Computed values

crystal; space group; theory; result
AgAlZn4; #15; DFT-r2SCAN; worst-axis ρ0λ 13.0 ×10⁻¹⁶ Ω m²
La2Rh4Sb3Te; #115; DFT-r2SCAN; worst-axis ρ0λ 50.7 ×10⁻¹⁶ Ω m²
AgCu2Pd4; #166; DFT-r2SCAN; worst-axis ρ0λ 17.8 ×10⁻¹⁶ Ω m²
BFe6P; #5; DFT-r2SCAN; "worst-axis ρ0λ 29.0 ×10⁻¹⁶ Ω m²; current spin polarisation P 74 %"
AgGe4Ir3Sr2; #115; DFT-r2SCAN; worst-axis ρ0λ 32.3 ×10⁻¹⁶ Ω m²
La2Pt3Zn5; Ibam; DFT-r2SCAN; worst-axis ρ0λ 34.8 ×10⁻¹⁶ Ω m²
AlLiPd3; #63; DFT-r2SCAN; worst-axis ρ0λ 13.0 ×10⁻¹⁶ Ω m²
GaMg5Pd6; #71; DFT-r2SCAN; worst-axis ρ0λ 10.9 ×10⁻¹⁶ Ω m²
AlCu3; #123; DFT-r2SCAN; worst-axis ρ0λ 7.82 ×10⁻¹⁶ Ω m²
AsB2Nb4Sn; #187; DFT-r2SCAN; worst-axis ρ0λ 23.2 ×10⁻¹⁶ Ω m²
Ga4IrPt3Sr2; #115; DFT-r2SCAN; worst-axis ρ0λ 31.4 ×10⁻¹⁶ Ω m²
AsAuSe; #1; DFT-r2SCAN; worst-axis ρ0λ 176 ×10⁻¹⁶ Ω m²
Mn2FeAs2; Ibam; DFT-r2SCAN; "worst-axis ρ0λ 64.3 ×10⁻¹⁶ Ω m²; current spin polarisation P 80 %"
AlGe2Sc2; #127; DFT-r2SCAN; worst-axis ρ0λ 26.4 ×10⁻¹⁶ Ω m²
NiZr2Se4; C2/m; DFT-r2SCAN; worst-axis ρ0λ 138 ×10⁻¹⁶ Ω m²
Co4Fe3; #8; DFT-r2SCAN; "worst-axis ρ0λ 8.58 ×10⁻¹⁶ Ω m²; current spin polarisation P 70 %"
InScY2; #11; DFT-r2SCAN; worst-axis ρ0λ 71.9 ×10⁻¹⁶ Ω m²
AuHfZn2; #123; DFT-r2SCAN; worst-axis ρ0λ 15.1 ×10⁻¹⁶ Ω m²
Cr3MnZr2; #12; DFT-r2SCAN; "worst-axis ρ0λ 22.3 ×10⁻¹⁶ Ω m²; current spin polarisation P 8 %"
Cu2GaNi2; #12; DFT-r2SCAN; worst-axis ρ0λ 7.59 ×10⁻¹⁶ Ω m²
Zr4Ni2H9; P-1; DFT-r2SCAN; worst-axis ρ0λ 30.2 ×10⁻¹⁶ Ω m²
KNi2P2; #12; DFT-r2SCAN; worst-axis ρ0λ 853 ×10⁻¹⁶ Ω m²
Mo2V2W; #12; DFT-r2SCAN; worst-axis ρ0λ 10.6 ×10⁻¹⁶ Ω m²
GaLa2Ni4Si; #164; DFT-r2SCAN; worst-axis ρ0λ 24.9 ×10⁻¹⁶ Ω m²